CsMo2O2(PO4)(P2O7) (P2/c); r2SCAN+U; shear modulus: 17.9 GPa; Young's modulus: 43.6 GPa; Poisson ratio: 0.22; density: 3.61 g/cm³; hydrostatic bulk modulus: 16.0 GPa; universal anisotropy index: 8.4